According to WC, plutonium monoselenide (PuSe) (Pm-3m) (remark: doubtful: the average over energy may be far from the value at the Fermi level itself, and can even change the other way) has a near-Fermi-level density of states (DOS, window half-width ≈ 0.2 eV) of 1.697 states/eV per atom and an average electron speed at the Fermi level of 1.045 10⁵ m/s.